Simulation summary

| Formula | Symmetry | Theory | Result |
|---|---|---|---|
| Zr3IrCu2Al3 | P-62m | r2SCAN meta-GGA | real part ε$_{1}$ of the complex permittivity for 633 nm light -0.04; ε″(633 nm) 22 |
| BaAg2OsBr8 | P-1 | r2SCAN+rVV10 | formation energy per atom -0.82 eV atom⁻¹ |
| Ni$_{4}$BiSb$_{12}$ | Im$\bar{3}$ | r2SCAN meta-GGA | unscreened plasma frequency 4.01 eV; rms band velocity at the Fermi level 5.01 ×10⁵ m/s; electrical resistivity times electron MFP 16.5 ×10⁻¹⁶ Ω m² |
| SrCr(PO$_{4}$)$_{2}$ | P$\bar{1}$ | r2SCAN+U | Sr-site V$_{zz}$ -4.16 ×10²¹ V/m²; asymmetry parameter η of the Sr EFG tensor 0.80; magnitude of e²qQ/h at the Sr site 30.7 MHz; highest zero-field quadrupole resonance frequency of the Sr nuclei 4.84 MHz; Cr-site V$_{zz}$ 6.91 ×10²¹ V/m²; asymmetry parameter η of the Cr EFG tensor 0.41 |